Simulation summary

crystal & symmetry & theory & remark & result \\
\hline
TaV$_5$CN$_5$ & P3m1 & PET-OMAD-S (machine-learned potential) & - & E$_f$ -1.08 eV/atom \\
TiHfGe2Si2 & C2 & r2SCAN meta-GGA & - & D$_{calc}$ 7.451 g/cm3; mean NN distance 2.624 Å; unit cell dimension a 5.018 Å; b lattice parameter 8.610 Å; cell parameter along the c axis 5.074 Å; ∠(a, c) of the conventional cell 119.6 degrees \\
Co$_2$PtNi$_2$ & R-3m & EAM (force field) & without LO-TO splitting & maximum zone-center phonon frequency (no LO-TO splitting) 301 cm-1 \\
KLaNBr & R3m & rVV10 & - & computed energy band gap 1.93 eV \\